Calculated properties

[r2SCAN] Ir1 Mn1 Rh1 W1 (#47): elastic stiffness C11 = 460 GPa, elastic stiffness C12 = 201 GPa, elastic stiffness C13 = 189 GPa, elastic stiffness C22 = 330 GPa, elastic stiffness C23 = 157 GPa, elastic stiffness C33 = 320 GPa
[r2SCAN] Ga2 Ir1 Sc8 (#12): elastic stiffness C11 = 114 GPa, elastic stiffness C12 = 52.2 GPa, elastic stiffness C13 = 54.4 GPa, elastic stiffness C22 = 125 GPa, elastic stiffness C23 = 67.5 GPa, elastic stiffness C33 = 109 GPa
[r2SCAN+rVV10] pyrite-type MgTe2 (Pa-3): elastic stiffness C11 = 77.2 GPa, elastic stiffness C12 = 26.8 GPa, elastic stiffness C44 = 27.3 GPa
[r2SCAN] CuAu-I GaAlAs2: elastic stiffness C11 = 144 GPa, elastic stiffness C12 = 25.6 GPa, elastic stiffness C13 = 52.9 GPa, elastic stiffness C33 = 117 GPa, elastic stiffness C44 = 58.8 GPa, elastic stiffness C66 = 32.1 GPa
[r2SCAN] Fe2 Pt3 Zn1 (#123): elastic stiffness C11 = 362 GPa, elastic stiffness C12 = 105 GPa, elastic stiffness C13 = 168 GPa, elastic stiffness C33 = 289 GPa, elastic stiffness C44 = 98.5 GPa, elastic stiffness C66 = 56.3 GPa
[r2SCAN] Ag1 Cu7 (#12): elastic stiffness C44 = 42.1 GPa, elastic stiffness C55 = 44.3 GPa, elastic stiffness C66 = 66.4 GPa, elastic stiffness C15 = 24.2 GPa, elastic stiffness C25 = -26.1 GPa, elastic stiffness C35 = 1.8 GPa
[r2SCAN] As1 La5 Pb3 (#193): elastic stiffness C11 = 111 GPa, elastic stiffness C12 = 32.9 GPa, elastic stiffness C13 = 31.1 GPa, elastic stiffness C33 = 64.4 GPa, elastic stiffness C44 = 23.6 GPa
[r2SCAN] K4GeO3(NH2)2 (P21/c): elastic stiffness C46 = 0.0 GPa